Calculated properties

When RuMo₄Ni (space group No. 156) (at 7.5 GPa) is calculated with vdW-DF-cx, the density of states within about 0.2 eV of the Fermi energy is 0.951 states/eV per atom.
When LuV₂ (space group No. 191) (at the lattice parameters of UV₂) is calculated with PBEsol (remark: doubtful), the density of states within about 0.2 eV of the Fermi energy is 1.828 states/eV per atom.
We ran PBEsol on Ir5Pt3Ni2 (space group Cm) (Cm order with 50% unlike pairs) and found that its density of states within about 0.2 eV of the Fermi energy is 1.318 states/eV per atom and its E_rel (reference: Cm ordering, 52% unlike pairs) is 3.017 meV atom⁻¹.
We ran r2SCAN on SrEuGa₈ (space group No. 12) and found that its density of states within about 0.2 eV of the Fermi energy is 0.281 states/eV per atom, its spin polarization near E_F is 37.02 % and its largest single-site spin moment (m_max) is 6.516 Bohr magnetons.
We ran HSE03 on Nb₆AlGa (space group No. 200) and found that its density of states within about 0.2 eV of the Fermi energy is 1.096 states/eV per atom.
When V5Ru4Co (space group P4/mmm) (-2.25% biaxial strain in the (001) plane) is calculated with r2SCAN, the density of states within about 0.2 eV of the Fermi energy is 1.002 states/eV per atom, the spin polarization near E_F is 63.43 %, the largest single-site spin moment (m_max) is 1.544 Bohr magnetons and the average in-plane stress (σ_xx + σ_yy)/2 (tensile > 0) is -6.762 GPa.
When A15 Zr₃Sn is calculated with r2SCAN, the density of states within about 0.2 eV of the Fermi energy is 1.332 states/eV per atom, the G_VRH is 43.90 GPa, the VRH Young's modulus is 115.7 GPa, the elastic modulus C11 is 192.2 GPa, the elastic modulus C12 is 63.13 GPa and the elastic modulus C44 is 33.76 GPa.
We ran rVV10 on tin ditelluride (space group No. 166) and found that its density of states within about 0.2 eV of the Fermi energy is 0.676 states/eV per atom and its E − E_pyrite is 29.92 meV atom⁻¹.
We ran LAK on NiIr₇ (space group No. 139) (at the lattice parameters of NiCu₇) and found that its density of states within about 0.2 eV of the Fermi energy is 0.826 states/eV per atom.
We ran r2SCAN+rVV10 on LaRhPtSi₂ (space group No. 129) and found that its density of states within about 0.2 eV of the Fermi energy is 0.364 states/eV per atom.
We ran r2SCAN on CoNiP (space group P4/nmm) (+3% biaxial strain in the (100) plane, other dimensions held) (remark: doubtful: the average over energy may be far from the value at the Fermi level itself, and can even change the other way) and found that its density of states within about 0.2 eV of the Fermi energy is 0.196 states/eV per atom.
When Pd3TeSSe4 (space group P3m1) (+1.5% biaxial strain in the (0001) plane, other dimensions held) is calculated with r2SCAN+D3(BJ), the density of states within about 0.2 eV of the Fermi energy is 0.420 states/eV per atom, the E(ε) − E(0) is 5.386 meV atom⁻¹ and the average in-plane stress (σ_xx + σ_yy)/2 (tensile > 0) is 2.844 GPa.